Calculated properties

Crystal; Space group; Case; Theory; Remark; Result; measured
CsTbHgSe3; Cmcm, No. 63; -; r²SCAN+rVV10; -; energy of the cheapest swap of two unlike atoms 1.95 eV; -
wolframite-type MgWO4; P2/c; -; DD-RSH-CAM with spin-orbit coupling; -; calculated band gap 6.16 eV; band gap = 4.06 eV (wolframite, direct, optical absorption)
Mn5FeN2; Cmmm; -; r2SCAN; -; bulk modulus 122 GPa; -
Kurrol's salt (sodium metaphosphate); P2_1/c, No. 14; -; HSE06; -; calculated band gap 7.28 eV; -
sodalite-type tetracalcium trialuminate; -; -; DD-r²SCANH; -; excess of the least direct gap over the band gap by DD-r2SCANH 0.01 eV; -
TaW2Mo; C2/m, No. 12; (11-1) surface; r2SCAN; -; surface energy 3.26 J/m2; -
Fe5Ni6Ga; P-3m1, No. 164; double counting: fixed, kelvin: 600; r²SCAN+DMFT at 600 K with a fixed double counting, paramagnetic; -; "paramagnet's gap by DMFT 0.0 eV; paramagnet's largest lasting local moment along one axis by DMFT 2.35 μB; largest instantaneous local moment along one axis by DMFT 2.65 μB"; -
potassium tetratitanate (K2Ti4O9); P-3c1, No. 165; face: (0 0 1); r2SCAN; with most of the surface rearranged; share of the equilibrium shape on {0001} 42 %; -
CdSc7In8Te16; C2/m, No. 12; -; r²SCAN+rVV10; -; net magnetic moment 0.00 μB/atom; -
ScZr2Ni2; C2/m, No. 12; -; r2SCAN; -; formation energy -0.35 eV/atom; -
PdSn2; I4/mcm, No. 140; -; r2SCAN; -; bulk modulus 92 GPa; -
B2 nickel monosilicide; Pm-3m, No. 221; -; r2SCAN; -; "density 6.57 g/cm³; energy above competing phases 240 meV/atom; cohesive energy 4.88 eV/atom; states at Fermi level 0.21 per eV per atom"; NiSi (B31 (MnP type), Pnma): density = 5.86 g/cm³
Co3Ni2Pt; C2/m, No. 12; (001) surface; r2SCAN; -; surface energy 1.52 J/m2; -
Pb2Sc8N7; P6_3/mmc, No. 194; (0001) surface; r²SCAN+rVV10; -; work function 4.77 eV; -
NdRuSiF; P4/nmm, No. 129; -; r2SCAN; -; bulk modulus 119 GPa; -
Ru3Ir2ZnSi4; R-3m, No. 166; hydrogen interstitial; r2SCAN; -; change of the cell's net moment with one H atom added 0.00 μB; -